Simulation summary

optB88-vdW//rev-vdW-DF2 run on adsorbed Al(CH3CH(CH2)CH3)Cl2 on the Al-terminated (110) facet of Al3Ti (remark: the same calculation in rev-vdW-DF2 missed its lab check) finished: adsorption energy (negative if bound) = -1.94 eV, formation energy (against Al(s), CH4(g), HCl(g) and H2(g)) = -1.80 eV
ωB97M-V/SMD//B3LYP-D4 with no outer waters run on MoO3(C2O4)²⁻ ion in water solution, distorted trigonal bipyramidal, singlet, ligand bound by 2 carboxyl O; ligand, in any protonation state: oxalate finished: lowest Wiberg bond order from Mo to the ligand's carboxyl O = 0.27, highest Wiberg bond order from Mo to the ligand's carboxyl O = 0.39, lowest Wiberg bond order from Mo to oxo = 1.51, highest Wiberg bond order from Mo to oxo = 1.52